Simulation summary

r2SCAN gives a vacancy–vacancy defect pair (v_O–v_O) in β-gallia (C2/m, No. 12) (remark: v_O–v_O(+4) is lower with its parts further apart) an E(4+/2+) - E_VBM of 0.97 eV. r2SCAN predicts that sodium peroxodisulfate (P1̄, No. 2) (temperature: 300 K) has a cutoff frequency for 50% of the phonon heat transport of 62 cm^-1 and a cutoff frequency for 90% of the phonon heat transport of 250 cm^-1. HSE06 + SOC predicts that holes in Bi4Se3S3 (Pmc21) has an absolute Seebeck coefficient S(T = 300 K) at doping level N = 1e+21 cm⁻³ of 48 uV/K. r2SCAN gives AgAuSe₂ (P2₁/c, No. 14) an electric field gradient V_zz at Au of 20.7 ×10²¹ V/m², an asymmetry parameter η of the Au EFG tensor of 0.46, a magnitude of C_Q(Au) of 273 MHz and a highest nuclear quadrupole resonance frequency of gold of 141 MHz.